DFT results

1. monoclinic Fe3Co3Pt2 (P21/m), (2+2) SL: PET-OMat-S (machine-learned potential) isotropic shear modulus μ (Hill approximation) 110.3 GPa, VRH Young's modulus 280.0 GPa, VRH Poisson's ratio 0.269, speed of sound (longitudinal, polycrystalline) 5.147 km/s, isotropic aggregate VS 2.893 km/s, Debye temperature derived from elastic moduli 423.8 K
2. hexagonal CeAgGe (P63mc): GGA-PBEsol theoretical VBM–CBM gap 0.00 eV
3. Ba2CuAs (Fm-3m): HSE crystallographic density Dx 5.488 g/cm³, average nearest-neighbour interatomic distance 3.437 Å, unit-cell parameter a 7.937 Å, average distance from Cu to its 8 nearest neighbors 3.437 Å
4. hcp aluminum: GGA-PBEsol compression modulus 79 GPa; vs measured: Al (Fm-3m): bulk modulus = 75.5 GPa (293 K, 99.99% purity)
5. tetragonal Ba2SnPbO6 (P4/mmm), (2+2) SL: r2SCAN+rVV10 average volume per atom 14.8 A^3/atom
6. orthorhombic Rb2Pt3Se2S2 (Cmmm), (2+2) SL: GGA-PBEsol electron effective mass 0.76 m0
7. tetragonal TaNbWAl (P4mm), (1+1) SL: r²SCAN ΔHf -0.15 eV/atom
8. orthorhombic BaCaCuZn4Ge3 (Pmm2), (1+1) SL: DFT-LDA ΔHf -0.35 eV/atom